DFT results

Task: estimate the vdW-DF2 result for the (100) facet of beryllium zinc sulfide BeZn3S4 (I-42m) (film 13.1 angstroms in thickness).
Answer: computed min. direct gap 1.252 eV

Q: What does vdW-DF2 give for an arsenic-on-sulfur substitution (AsS) (next to 3 Pt) in Sn2PtS2Se4 (P3m1) (site fraction 1/8)?
A: The substitutional energy is 0.4 eV.

Task: estimate the MACE-MPA-0 (machine-learned potential) result for a neutral boron interstitial defect (B_{i}) in copper antimonide Cu8Sb (I4/mmm) (27-atom simulation cell, Cu-rich chemical potentials).
Answer: formation energy 1.5 eV

Task: estimate the HSE06+D3(BJ) result for a freestanding sheet of HfZrS2Se2 (Pm) (2 ML).
Answer: computed energy gap 1.4 eV

Q: What does r2SCAN meta-GGA give for a lead-on-germanium substitution (PbGe) in palladium titanium germanide PdTi2Ge2 (P4/mbm) (25% Pb-doped)?
A: The lattice parameter a is 6.657 Å, the c-axis lattice parameter is 3.825 Å, the average distance from the dopant site to its 9 nearest neighbors is 2.817 Å and the volume change per atom is 7.738 %.

Q: What does DFT (PBEsol) give for La substituting for Sc (12-fold site) in Sc3AsTe (P21/m) (1 in 18)?
A: The N(E) within ~0.4 eV of EF is 0.848 states/eV per atom.

Task: estimate the DFT-LDA result for the (110) facet of TiAuAl intermetallic (F-43m) (film 8.5 angstroms in thickness) (remark: doubtful: it includes the strain energy of another functional's geometry).
Answer: specific surface energy 2.2 J m-2

Task: estimate the TASK result for a freestanding sheet of Hf2Sn3S9Se (Cm) (2 ML).
Answer: E_vac − E_VBM 6.7 eV

Q: What does rMS-RPBEl give for Ga4PBi2Sb (P-42m)?
A: The N(E) within ~0.4 eV of EF is 0.090 states/eV per atom.

Q: What does HISS give for the magnesium palladium aluminum germanide Mg3PdAl3Ge2 (P-62m)?
A: The N(E) within ~0.4 eV of EF is 0.183 states/eV per atom.

Task: estimate the r2SCAN meta-GGA result for Ti4Nb2Mo (P-1).
Answer: lattice parameter a 2.860 Å, lattice parameter b 6.951 Å, c-axis lattice parameter 7.000 Å, theoretical density 6.569 g/cm^3, average nearest-neighbour interatomic distance 2.672 Å and closest atom–atom distance 2.618 Å

Q: What does r2SCAN meta-GGA give for the (100) surface of ZrTaC2 (P4/nmm) (6.4 Å film)?
A: The computed energy gap is 0.0 eV.